Q: What does r²SCAN+rVV10 give for a surface Zn atom (bonded to H and 3 O; 1.6 Å below the adsorbate-free surface's top heavy atom) beside intact adsorbed SiH3(NiPr2) on pristine am-InGaZnO$_{4}$ surface (coverage 0.86 per nm²) (remark: one small patch, and a learned potential made the glass; partly dissociated, with a bond stretched by over 18%; at best metastable, as a reacted form is lower; a bond of the surface opens)?
A: The d(Zn–H) is 1.62 Å, the shortest Zn–O bond is 1.92 Å and the longest Zn–O bond length is 2.09 Å.